Task: estimate the RPBE on r²SCAN geometries result for In migration by the vacancy mechanism in TaC (space group Fm-3m) (on C's site, paired with a vacancy of C) (remark: not checked against measurements).
Answer: vacancy–solute binding energy, positive for attraction 0.17 eV

Task: estimate the DFT-r2SCAN result for Ta diffusing by the vacancy mechanism in NbSi₂ (space group #180) (on Nb's site, paired with a vacancy of Nb) (remark: not checked against measurements).
Answer: vacancy–solute binding energy, positive for attraction 0.00 eV

Q: What does DFT-r2SCAN give for Zn diffusing by the vacancy mechanism in IrO₂ (space group #136) (on Ir's site, paired with a vacancy of Ir) (remark: not checked against measurements; a structure wasn't relaxed in its final electronic state)?
A: The vacancy–solute binding energy, positive for attraction is 0.02 eV.

Q: What does RPBE on r²SCAN geometries give for Li migration by the vacancy mechanism in Ni3Si (space group Pm-3m) (on Ni's site, paired with a vacancy of Ni) (remark: not checked against measurements)?
A: The vacancy–solute binding energy, positive for attraction is 0.05 eV.

Q: What does optB86b-vdW on r²SCAN geometries give for Zr migration by the vacancy mechanism in MoC (space group P-6m2) (on Mo's site, paired with a vacancy of Mo) (remark: not checked against measurements)?
A: The vacancy–solute binding energy, positive for attraction is 0.47 eV.

Task: estimate the DFT-r2SCAN result for Cu diffusing by the vacancy mechanism in Ru₂Al₃ (space group #139) (on Al's site, paired with a vacancy of Al) (remark: not checked against measurements).
Answer: vacancy–solute binding energy, positive for attraction 0.00 eV

Q: What does PBEsol on r²SCAN geometries give for Ca diffusing by the vacancy mechanism in WC (space group #187) (on W's site, paired with a vacancy of W) (remark: not checked against measurements; may not be converged with the cell's size)?
A: The vacancy–solute binding energy, positive for attraction is 1.54 eV.

Task: estimate the PBEsol on r²SCAN geometries result for Zr diffusing by the vacancy mechanism in NbB₂ (space group #191) (on Nb's site, paired with a vacancy of Nb) (remark: not checked against measurements).
Answer: vacancy–solute binding energy, positive for attraction 0.02 eV

Q: What does optB86b-vdW on r²SCAN geometries give for Pd diffusing by the vacancy mechanism in HfC (space group #225) (on Hf's site, paired with a vacancy of Hf) (remark: not checked against measurements)?
A: The vacancy–solute binding energy, positive for attraction is 2.19 eV.

Task: estimate the PBEsol on r²SCAN geometries result for Au migration by the vacancy mechanism in Ti3SiC2 (space group P63/mmc) (on Si's site, paired with a vacancy of Si) (remark: not checked against measurements).
Answer: vacancy–solute binding energy, positive for attraction 0.00 eV

Task: estimate the RPBE on r²SCAN geometries result for vacancy-mediated Pt diffusion on the N sublattice in TiTaN₂ (space group #141) (an ordered alloy) (remark: not checked against measurements).
Answer: vacancy–solute binding energy, positive for attraction 0.43 eV

Task: estimate the PBEsol on r²SCAN geometries result for Y diffusing by the vacancy mechanism in Nb₂N (space group #162) (on Nb's site, paired with a vacancy of Nb) (remark: not checked against measurements).
Answer: vacancy–solute binding energy, positive for attraction 0.16 eV

Task: estimate the optB86b-vdW on r²SCAN geometries result for La diffusing by the vacancy mechanism in V₂AlC (space group #194) (on Al's site, paired with a vacancy of Al) (remark: not checked against measurements; may not be converged with the cell's size).
Answer: vacancy–solute binding energy, positive for attraction 1.29 eV

Task: estimate the DFT-r2SCAN result for Cr diffusing by the vacancy mechanism in PtAl₂ (space group #225) (on Al's site, paired with a vacancy of Al) (remark: not checked against measurements).
Answer: vacancy–solute binding energy, positive for attraction -0.02 eV

Q: What does optB86b-vdW on r²SCAN geometries give for Ir diffusing by the vacancy mechanism in HfN (space group #225) (on Hf's site, paired with a vacancy of Hf) (remark: not checked against measurements)?
A: The vacancy–solute binding energy, positive for attraction is 0.10 eV.

Task: estimate the RPBE on r²SCAN geometries result for Au diffusing by the vacancy mechanism in TaB₂ (space group #191) (on Ta's site, paired with a vacancy of Ta) (remark: not checked against measurements).
Answer: vacancy–solute binding energy, positive for attraction 1.05 eV